{"formula": "monoclinic Ga2Li2S2SeTe", "sg": "C2, monoclinic", "xc": "r2SCAN-L", "formation energy [eV/atom]": -1.0}